PBEsol+DMFT run on tetragonal Y3Ru2In intermetallic (P4/mmm, #123) finished: largest lasting moment of a d shell in the paramagnet = 0.030 μB, largest instantaneous moment of a d shell = 1.458 μB, mass enhancement of the quasiparticles = 1.079
LDA run on Ti2N (R-3m), at 8 GPa finished: density of states within about 0.2 eV of the Fermi level = 0.760 states/eV per atom, mean Fermi velocity = 3.154 10⁵ m/s
PBEsol run on monoclinic CrIr2 intermetallic (C2/m, #12) finished: volume = 13.2 Å³/atom
LDA run on trigonal AgRhS2 (silver rhodium sulfide) (P-3m1, #164), in the unit cell of NaRhS2 finished: computed band gap = 0.00 eV
PBEsol run on triclinic In5GaAs3PSb2 (P1, #1), -2.4% (010) biaxial strain finished: volume = 28.0 Å³/atom
GW (G0W0@r²SCAN) run on monoclinic Rb2CsKAg4S4 (C2/m, #12), +2% (100) biaxial strain finished: computed band gap = 1.30 eV
GLLB-SC run on trigonal HfTi3Si2C6 (P3m1, #156), -1.5% (0001) biaxial strain finished: computed smallest direct gap = 1.559 eV
MACE-MPA-0+D3(BJ) (machine-learned potential) run on trigonal CaMgVI6 (calcium magnesium vanadium iodide) (P312, #149) finished: lowest optical phonon at the zone centre (negative if imaginary) = 45.15 cm⁻¹
HSE06+D3(BJ) run on trigonal Hf3Se2Te4 (P-3m1, #164) finished: volume = 26.6 Å³/atom
PET-OMAD-S+D3(BJ) (machine-learned potential) run on monoclinic Na4HCl2Br (P2/m, #10) finished: lowest optical phonon at the zone centre (negative if imaginary) = 66.47 cm⁻¹
LDA run on orthorhombic Cs4Cd2SnSi (cesium cadmium tin silicide) (Amm2, #38) finished: lowest optical phonon at the zone centre (negative if imaginary) = 33.41 cm⁻¹
PET-OMat-S (machine-learned potential) run on orthorhombic NbGa intermetallic (Cmcm, #63) finished: lowest optical phonon at the zone centre (negative if imaginary) = 84.00 cm⁻¹